NiCu2 (P-3m1), +2.25% uniaxial strain along [11-20]; MEAM (force field); elastic strain energy: 2.798 meV atom⁻¹; stress along the uniaxial loading direction (positive for tension): 3.298 GPa
2H-copper aluminum dioxide, -1.2% (11-20) biaxial strain; r²SCAN+D3(BJ)-ATM; elastic strain energy: 4.664 meV atom⁻¹; half-trace of the in-plane stress tensor (compression negative): -6.462 GPa